Simulation summary

radium lead titanium oxide Ra2PbTiO6 [P4mm, No. 99] by HSE06 → calculated band gap 2.10 eV
BiSiBO5 [P31, No. 144] by HSE06 → calculated band gap 5.21 eV
Fe4GeSe6 [P-4m2, No. 115] by r2SCAN → calculated band gap 0.15 eV
Ba4BiZr2SbO12 [R3, No. 146] by r2SCAN → calculated band gap 3.48 eV
BaMgSn2O6 [C2/m] by HSE06 → calculated band gap 4.58 eV
Ge9O3N10 [P21/m, No. 11] by HSE06 → calculated band gap 3.75 eV
CaAlSiH [P3m1, No. 156] by HSE06 → calculated band gap 0.89 eV
zinc-blende aluminium nitride by DD-RSH-CAM → calculated band gap 5.57 eV; vs experiment: band gap = 5.34 eV (zincblende)
boron monosulfide [P63/mmc, No. 194] by HSE06 → calculated band gap 2.60 eV; vs experiment: BS (rhombohedral (r-BS), R-3m): optical gap = 3.1 eV (powder, absorption onset at 400 nm, p-type, UV-vis absorption)
Li2Sr2Ca2Ge2Te4Se3 [R-3m, No. 166] by r2SCAN+rVV10 → calculated band gap 1.58 eV
barium lanthanum oxide BaLaO2 [R-3m, No. 166] by r2SCAN → calculated band gap 0.00 eV
sodium azide [C2/m, No. 12] by r2SCAN+rVV10 → calculated band gap 4.53 eV
AgScSe2 [P-3m1] by HSE06 → calculated band gap 1.53 eV
zirconium niobium sulfide ZrNb6S8 [P-6m2, No. 187] by r2SCAN → calculated band gap 0.00 eV
cesium calcium tin chloride Cs2CaSnCl6 [P4, No. 75], start: r²SCAN by GW (G0W0 from r2SCAN) → calculated band gap 4.63 eV
barium terbium oxide Ba3Tb4O9 [P21, No. 4] by HSE06 (remark: 4f levels left out) → calculated band gap 4.68 eV
NaAl3O6H2 [R-3m, No. 166] by HSE06 → calculated band gap 7.26 eV
lithium calcium nitride LiCaN [Pca21, No. 29] by HSE06 → calculated band gap 2.51 eV
hafnium titanium oxide Hf2TiO6 [P21/c, No. 14] by G0W0 with spin-orbit coupling → calculated band gap 5.21 eV
NaLiTlBi intermetallic [P4/nmm, No. 129] by HSE06 (remark: without spin-orbit coupling) → calculated band gap 0.42 eV
Sn17Te7S24Cl20 [P1, No. 1] by HSE06 → calculated band gap 0.33 eV
CaMg2Bi2 intermetallic [P-3m1, No. 164] by HSE06 → calculated band gap 1.07 eV
Cd2GeSiP4 [I-4, No. 82] by HSE06 → calculated band gap 2.08 eV
HgBr2 [Fd-3m] by HSE06 → calculated band gap 2.79 eV; vs experiment: HgBr2 (Cmc21): band gap = 3.6 eV